Computed values

DFT (LDA) run on Mo3Ru2Ni (P-6m2) finished: mean density of states in a window of roughly ±0.4 eV centred on E_F = 0.906 states/eV per atom
DFT-r2SCAN run on BaIn4Sb2 (C2/m, no. 12), neutral Sb interstitial, 28-atom cell finished: mean density of states in a window of roughly ±0.4 eV centred on E_F = 0.327 states/eV per atom
PBEsol+SOC run on Mg4Rh7As6 (Im-3m, no. 229), Mn dopant on a Mg site, 1 in 8 finished: mean density of states in a window of roughly ±0.4 eV centred on E_F = 0.368 states/eV per atom, total spin moment m_s of the cell = 4.233 μB, highest spin magnetic moment among all atomic sites = 3.987 μB, max. abs. orbital moment on a single atom = 0.024 μB
DFT-HSE06 run on In6AsSb5 (P4mm, no. 99) finished: mean density of states in a window of roughly ±0.4 eV centred on E_F = 0.350 states/eV per atom